DFT results

compound  symmetry  theory  result
Ga2SiSe  #122  DFT-HSE06  calculated band gap 1.7 eV
Pd5Au2Hg2Sb  #65  DFT-r2SCAN  D_calc 14.03 g/cc; energy above the convex hull of competing phases 57 meV atom⁻¹; cohesive energy 3.30 eV atom⁻¹; N(EF) 0.42 per eV per atom